First-principles data

r²SCAN predicts that Ti3Co2 [P4/mmm] has an interband ε2 (0.5 eV) of 63, an interband ε2 (0.75 eV) of 39, an interband ε2 (1 eV) of 25, an interband ε2 (1.25 eV) of 21, an interband ε2 (1.5 eV) of 21 and an interband ε2 (2 eV) of 19.

r²SCAN predicts that Mg5Au4Zn4 [I4/m] has an interband ε2 (0.5 eV) of 152, an interband ε2 (0.75 eV) of 88, an interband ε2 (1 eV) of 65, an interband ε2 (1.25 eV) of 44, an interband ε2 (1.5 eV) of 26 and an interband ε2 (2 eV) of 18.

r²SCAN gives LaNiRh2B [P4/mmm] an interband ε2 (0.5 eV) of 4.7, an interband ε2 (0.75 eV) of 15, an interband ε2 (1 eV) of 20, an interband ε2 (1.25 eV) of 21, an interband ε2 (1.5 eV) of 26 and an interband ε2 (2 eV) of 29.

r²SCAN predicts that Mg8Ag2Au [C2/m] has an interband ε2 (0.5 eV) of 111, an interband ε2 (0.75 eV) of 51, an interband ε2 (1 eV) of 27, an interband ε2 (1.25 eV) of 23, an interband ε2 (1.5 eV) of 29 and an interband ε2 (2 eV) of 18.

r²SCAN gives ScPdB4 [Pbam] an interband ε2 (0.5 eV) of 72, an interband ε2 (0.75 eV) of 36, an interband ε2 (1 eV) of 27, an interband ε2 (1.25 eV) of 18, an interband ε2 (1.5 eV) of 14 and an interband ε2 (2 eV) of 13.

r²SCAN predicts that Mg3TiPd2 [Fd-3m] has an interband ε2 (3 eV) of 11 and an interband ε2 (5 eV) of 6.0.

r²SCAN predicts that Ti2RuCu [P4/mmm] has an interband ε2 (3 eV) of 20 and an interband ε2 (5 eV) of 13.

r²SCAN predicts that Pd5Ag6 [C2/m] has an interband ε2 (0.5 eV) of 61, an interband ε2 (0.75 eV) of 38, an interband ε2 (1 eV) of 27, an interband ε2 (1.25 eV) of 22, an interband ε2 (1.5 eV) of 19 and an interband ε2 (2 eV) of 15.